Computed values

When FeVMn<sub>4</sub>Ge<sub>2</sub>N<sub>2</sub> (space group I422) is calculated with LDA (remark: doubtful), the density of states within about 0.4 eV of the Fermi energy is 1.012 states/eV per atom and the near-E<sub>F</sub> spin polarization is -17.13 %.
We ran HSEsol on Zn<sub>2</sub>PdZr<sub>3</sub> (space group P4/mmm) and found that its density of states within about 0.4 eV of the Fermi energy is 0.627 states/eV per atom.
When the point defect V<sub>Sn</sub><sup>0</sup> (site 4 of 4) in Sn<sub>9</sub>Y<sub>2</sub>Sr (space group P4/mmm) (24-atom cell) is calculated with rSCAN, the density of states within about 0.4 eV of the Fermi energy is 0.450 states/eV per atom.
When the point defect Mg<sub>Na</sub> in CrLi<sub>2</sub>NaO<sub>4</sub> (space group I-42m) (1 in 4) is calculated with M06-SX, the computed E<sub>gap</sub> (HOMO-LUMO) is 0.139 eV, the total spin magnetic moment of the cell is 5 μ_B and the maximum local spin moment is 1.605 μ_B.